antimony dopant at void site 1, surrounded by 2 Ti and 7 Si atoms, in an amorphous Ti0.50Si0.50 contact layer on silicon (wide sample 2) by r²SCAN (VASP, relaxed) -> segregation energy ΔE_seg vs. bulk -0.69 eV, change in n-type Schottky barrier height 0.0855 eV, excess volume introduced by the dopant 8.68 Å³
In_Si at the a-Hf0.50Si0.50/Si contact (sample 3, plane 2, site 4, neighbours: 2 Hf, 4 Si) by r²SCAN (VASP, relaxed, force limit: 0.01, spin orbit: False) -> segregation energy ΔE_seg vs. bulk -1.65 eV, change in n-type Schottky barrier height 0.0896 eV, excess volume introduced by the dopant 4.60 Å³
In for Si in plane 3 (site 1, with 4 Si as neighbours) at a contact of amorphous Ti0.50Si0.50 on Si, sample 3 by r²SCAN (VASP, relaxed, spin orbit: False) -> segregation energy ΔE_seg vs. bulk -1.21 eV, change in n-type Schottky barrier height 0.305 eV, excess volume introduced by the dopant 9.13 Å³
a Σ17(223) grain boundary in Cu with S for its tight atom by PET-MAD (a learned potential) -> segregation energy per defect -0.0142 eV, GB energy 0.704 J/m², excess volume per unit grain boundary area 0.759 angstrom
indium impurity occupying germanium site 4 in plane 3, surrounded by 2 Ge and 2 Si, at an amorphous Ti0.50(Si,Ge)0.50 contact on Si0.5Ge0.5 (sample 1) by r²SCAN (VASP, relaxed) -> segregation energy ΔE_seg vs. bulk -0.523 eV, change in n-type Schottky barrier height 0.608 eV, excess volume introduced by the dopant 5.70 Å³
substitutional As on Ge site 2 (4 Ti, 1 Ge and 1 Si neighbors) in the amorphous Ti0.62(Si,Ge)0.38 contact film on Si0.5Ge0.5 (sample 2) by HSE06 + spin-orbit coupling -> segregation energy ΔE_seg vs. bulk -1.51 eV, change in n-type Schottky barrier height -0.0823 eV
insertion of AlI into the H3Ge–NHSiH3 bond by OrbMol (a learned potential, on PBE0 structures) -> well depth of the reactant complex 41.87 kJ mol⁻¹, ΔE‡_ins 42.59 kJ mol⁻¹, ΔEr -172.62 kJ mol⁻¹
O hopping along Si⁴⁺-BH(for O)-Si⁴⁺ in amorphous SiO2, model C (across 46: Si-O-Si 162°) by PET-MAD (a learned potential) -> defect formation energy E_form, taking the atom in crystalline silicon as the reference -0.734 eV, energy difference for the hop (final minus initial) -0.173 eV
Σ7(123) grain boundary of Cu with one C atom added in cavity no. 2 by LDA (VASP, on a learned potential's structure) -> segregation energy per defect -0.932 eV, GB energy 0.398 J/m²
O-covered Hf(0001) by the mean of r²SCAN and BEEF-vdW (remark: may be unconverged) -> adsorbate-induced work function change at 1/4 ML -0.29 eV
P for Ge in plane 3 (site 1, with 4 Ge as neighbours) at a contact of amorphous Ni0.50Ge0.50 on Ge, sample 3 by r²SCAN (VASP, relaxed) -> segregation energy ΔE_seg vs. bulk -0.499 eV, change in n-type Schottky barrier height -0.557 eV, excess volume introduced by the dopant -1.62 Å³
Ge migrating at the Si(001)–SiO2 boundary (path Si⁰→Si³⁺→O, model A, entry #1, r(Si–Si) = 2.39 Å, θ(Si–O–Si) = 118°) by PET-MAD (a learned potential) -> energy difference for the hop (final minus initial) 0.718 eV, Em 0.768 eV